First-principles data

Compound, Symmetry, Case, Method, Remark, Result
W3TiS6Te2, No. 156, -, r2SCAN+D3(BJ), -, ΔEf -0.82 eV/atom
Bi4Au3AgCa2Ba2, No. 8, -, PET-OMat-S (machine-learned potential), -, ΔEf -0.69 eV/atom
ordered Hf0.5Zr0.5O2, No. 115, under 5 GPa pressure, r2SCAN, -, ΔV/V -2.424 %
hexagonal vanadium diboride, -, -1.5% [0001] uniaxial strain, MACE-MPA-0 (machine-learned potential), without LO-TO splitting, maximum zone-center phonon frequency (no LO-TO splitting) 881 cm⁻¹
BaRbAs, No. 129, -, PBEsol, -, V/N 42.2 Å³/atom
half-Heusler RhScTe, -, under biaxial strain of +0.75% in the (001) plane, rev-vdW-DF2, -, computed bandgap energy 0.24 eV
Fr2CuAgTiTe4, C222, -, PBEsol, -, longitudinal wave velocity of the polycrystalline aggregate 2.572 km s⁻¹; polycrystalline transverse sound velocity 1.479 km s⁻¹; θD from elastic constants 151.7 K
Ag2GaBSSe3, P1, +2% biaxial strain in the (001) plane, r2SCAN, -, static dielectric constant ε0 10.9
Lu3MgN, No. 221, -, HSE06, doubtful: it includes the strain energy of another functional's geometry, ΔEf -0.77 eV/atom
InBN2, P-4m2, at 1.5 GPa, MS2, -, computed min. direct gap 0.960 eV
LaRu2GeAs, I4mm, -, PET-OMat-S (machine-learned potential), -, K0 115 GPa
NaMoCl6, R-3, +2% uniaxial strain along [0001], r2SCAN, -, cell parameter a 6.312 Å; c-axis length 17.88 Å; density 2.678 g/cm3; mean nearest-neighbor separation 2.399 Å; shortest Cl–neighbor distance in the first coordination shell 2.338 Å; maximum first-shell bond length around chlorine 2.338 Å
Cs2TeI4, No. 139, -, r2SCAN, -, lowest zone-center optical phonon frequency (negative if imaginary) 15.17 cm⁻¹
InPdPtZr, No. 216, -, r2SCAN, -, computed bandgap energy 0.00 eV
Al2SrB2O7, No. 155, -, r2SCAN, -, static dielectric constant ε0 5.3
AgKTe, No. 187, -, PBEsol, -, ΔEf -0.59 eV/atom